RbGdS2 (R-3m, #166), at T = 300 K | r2SCAN+rVV10 | median heat-carrier MFP 27 nm | median phonon group velocity (heat-carrying modes) 2.0 km s⁻¹ | median heat-carrier lifetime 13 ps
Na2In2SiS6 (Cc, #9) | r²SCAN (remark: signs depend on the cell's orientation) | e31 coefficient -0.09 C m⁻² | e32 coefficient 0.07 C m⁻² | e33 coefficient -0.20 C m⁻² | e35 coefficient -0.11 C m⁻²